Calculated properties

crystal; system; theory; remark; isotropic Zn-67 hyperfine coupling of the atom with the most spin (charge state +1) [MHz]
an O vacancy near the interface of amorphous Al2O3 on ZnO(11-20); 3.9 Å into the ZnO from interface 2, at a site bonded to 4 Zn; HSE06 hybrid DFT; "one site in one model; this method missed its lab check"; 106.0